Computed values

When Sr4Pd3P in Pmm2 is calculated with DFT-r2SCAN, the imaginary part of the dielectric constant due to interband transitions at 3 eV is 10 and the imaginary part of the dielectric constant due to interband transitions at 5 eV is 4.3.
When HfCuZn2 in Cmcm is calculated with DFT-r2SCAN, the imaginary part of the dielectric constant due to interband transitions at 3 eV is 12 and the imaginary part of the dielectric constant due to interband transitions at 5 eV is 8.4.
When BaIrO3 in P63mc is calculated with DFT-r2SCAN, the imaginary part of the dielectric constant due to interband transitions at 0.5 eV is 0.41, the imaginary part of the dielectric constant due to interband transitions at 0.75 eV is 0.07, the imaginary part of the dielectric constant due to interband transitions at 1 eV is 0.07, the imaginary part of the dielectric constant due to interband transitions at 1.25 eV is 0.21, the imaginary part of the dielectric constant due to interband transitions at 1.5 eV is 0.16 and the imaginary part of the dielectric constant due to interband transitions at 2 eV is 0.07.
When CuPd5Te8 in F-43m is calculated with r2SCAN+rVV10, the imaginary part of the dielectric constant due to interband transitions at 0.5 eV is 92, the imaginary part of the dielectric constant due to interband transitions at 0.75 eV is 47, the imaginary part of the dielectric constant due to interband transitions at 1 eV is 25, the imaginary part of the dielectric constant due to interband transitions at 1.25 eV is 28, the imaginary part of the dielectric constant due to interband transitions at 1.5 eV is 25 and the imaginary part of the dielectric constant due to interband transitions at 2 eV is 17.